DFT results

With PBEsol on HSE06 geometries, we obtain for substitutional Cr on the Zr site in monoclinic zirconia (charge -2, spin 2, about C1 symmetry, nucleus: Zr with 7 O at 2.05 to 2.32 Å, 3.52 Å from the atom with the most spin) (remark: not checked against measurements) a CQ(⁹¹Zr) of 22.5 MHz.